the reaction N2H4* → NH2NH* + H* on Ir(211) precovered with 1.6 hfac per nm², 1.82 nm² cell, hfac: hexafluoroacetylacetonate; RPBE//rev-vdW-DF2 (remark: not checked against measurements); reaction energy (each species adsorbed separately): -0.04 eV
Si₂CN₄ (Aea2, No. 41), substitutional rhodium on the silicon site (Rh_Si); DFT-r2SCAN (remark: this charge state isn't settled); distance from the Rh atom to its nearest neighbour, N (charge -2): 2.05 Å; displacement of the Rh atom from the lattice site (charge -2): 0.40 Å